compound, case, method, remark, result
an extra Co atom in densified amorphous SiO2, "charge 0, mean over cells", r2SCAN, the glass is a bond-switching model; an electronic state is unsure, Bader charge of Co at the transition state of migration 0.34 e; net spin moment at the transition state of migration 3 μB; minimum Co–neighbour separation at the saddle point of the migration path 2.12 angstrom; E_strain of the glass (transition state of migration) 0.77 eV
adsorbate-free Co (0001) facet, "surface Co atom (bonded to 9 Co, and to Cl and Ta of the adsorbate; 0.1 Å above the adsorbate-free surface's top heavy atom) beside the adsorbed product of the step TaCl5 → TaCl4* + Cl*, coverage 1.19 per nm²", r²SCAN on r²SCAN+rVV10 geometries, the product may have lower forms, "Q_Bader of Co (ground state) 0.11 e; final-state Bader charge of Co, including the core-hole charge -0.01 e; ground-state μ_spin(Co) 1.86 μB; m_spin at the Co site (core hole present) 0.52 μB"